crystal; space group; method; result
CrSiP2ON5; #8; r²SCAN; cell volume per atom 8.9 Å3/atom
LiTi3C2O2; #166; r²SCAN; cell volume per atom 9.6 Å3/atom
MgHgCd2S4; I-42m; r²SCAN; "DOS effective mass of electrons mde 0.19 m0; density of states effective mass of holes mdh 1.87 m0; smallest vertical gap to the next band up among states near the conduction band edge 2.29 eV; effective electron mass mn* in the direction of lowest mass 0.19 m0; m*e along the heaviest axis 0.20 m0; magnitude of the exchange splitting of the conduction band edge 0.00 eV"
Li2HgSnTe4; I-42m; HSE06+D3; calculated band gap 1.34 eV